Computed values

We ran hybrid DFT (HSE06) on As on Al's site near the interface of Al2O3 on cation-terminated In0.5Ga0.5As(001) (1.5 Å into the amorphous Al2O3 from interface 1, the upper cation-terminated (001) face of In0.5Ga0.5As against Al2O3, at a site bonded to 4 O) (remark: one site in one model; one charge is only metastable; not converged with the cell's size; this method missed its lab check) and found that its defect level above the In0.5Ga0.5As VBM for a change of charge from -1 to 0 with atoms frozen in the initial-state geometry is 0.98 eV, its relaxation energy after the vertical transition from charge -1 to 0 is 0.56 eV and its mass-weighted atomic displacement on charge capture or emission, ΔQ (0/-1) is 4.9 amu^½ Å.